Computed values

DFT (r2SCAN) predicts that bcc Cr (at 9 GPa) has an average DOS within approximately ±0.2 eV of the Fermi level of 0.595 states/eV per atom, an average band velocity magnitude at E_F of 5.860 10⁵ m/s, a ħω_p (directional average) of 7.505 eV and a bulk resistivity × MFP, directional mean of 5.792 10⁻¹⁶ Ω m². DFT (r2SCAN) predicts that an atomically thin sheet of PbSnO2 (+0.75% uniaxial strain along the shortest lattice vector) has a computed E_g^dir of 3.026 eV. PET-OMAD-S (machine-learned potential) predicts that trigonal YLuGaN3 (P3m1) (remark: without LO-TO splitting) has a highest-frequency Γ mode without LO–TO splitting of 573 cm^-1. DFT (r2SCAN) gives monoclinic LaLuTaNbO8 (P2) a hole effective mass (harmonic mean over directions) of 1.996 m₀.